Task: estimate the WC result for zinc-blende GaN (F-43m) (+0.75% uniaxial strain along [111]).
Answer: strain energy per atom 0.717 meV/atom and axial stress under uniaxial loading (tensile positive) 2.682 GPa

Q: What does r2SCAN+D3(BJ) give for Sb2Se2Te (R3m) (-2.4% uniaxial strain along [1-100])?
A: The strain energy per atom is 3.589 meV/atom and the axial stress under uniaxial loading (tensile positive) is -1.647 GPa.

Q: What does PET-OMAD-S (machine-learned potential) give for hafnium monosilicide (Cmcm)?
A: The E_form is -0.89 eV/atom.
Experiment gives HfSi (Pnma) a formation enthalpy of -34 kcal/mol (298 K, listed as formation energy).

Task: estimate the DD-r2SCANH result for Li2ClBr (P-4m2).
Answer: computed bandgap 8.43 eV

Task: estimate the r²SCAN result for TiCu2 (P4/nmm).
Answer: E_form -0.07 eV/atom

Task: estimate the PBEsol result for W6GeSi (Pm-3).
Answer: volume per atom 14.9 Å^3/atom

Q: What does r²SCAN give for Cu4Hg2SiGeS8 (Pm)?
A: The E_form is -0.45 eV/atom.

Q: What does r²SCAN give for PbCd5Te6 (R3)?
A: The effective mass of electrons is 0.15 mₑ.

Q: What does HSE06 give for ordered Ga0.8In0.2As (I-4m2)?
A: The volume per atom is 24.0 Å^3/atom.

Task: estimate the PBEsol result for Ta3Pd2 (I4/mmm) (+2% biaxial strain in the (001) plane, other dimensions held) (remark: without LO-TO splitting).
Answer: highest phonon wavenumber at q = 0 (without LO–TO splitting) 175 cm^-1

Q: What does SevenNet-0+D3(BJ) (machine-learned potential) give for In2Bi2Se5 (P-3m1) (-1.5% biaxial strain in the (0001) plane)?
A: The volume per atom is 26.5 Å^3/atom.

Q: What does PBEsol give for Ag2CuSn (Imm2)?
A: The vt (polycrystal) is 1.591 km s⁻¹ and the ΘD (elastic) is 209.1 K.

Task: estimate the HSE06 result for ordered Si1.5Ge0.5C3 (Cm) (-1.5% biaxial strain in the (100) plane).
Answer: distance from C to its farthest first-shell neighbor 1.892 angstrom and (100) out-of-plane strain 0.656 %

Q: What does HSE06 give for Hf4NbVC6 (C2/m)?
A: The computed bandgap is 0.00 eV.

Task: estimate the PET-OMat-S (machine-learned potential) result for KBaP (F-43m).
Answer: volume per atom 37.8 Å^3/atom

Q: What does r2SCAN-L give for Mg6LaHf (P4/mmm)?
A: The volume per atom is 23.5 Å^3/atom.